Simulation summary

When C54 TiSi₂ with Al substituted on Ti sites at the (113) twin boundary (substituting on the most compressed Ti site, one solute atom per 0.72 nm², with a the shortest axis and c the longest) is calculated with r2SCAN (remark: not checked against measurements), the segregation energy from substitutional solution in the TiSi₂ bulk (negative when the solute is bound) is -0.19 eV.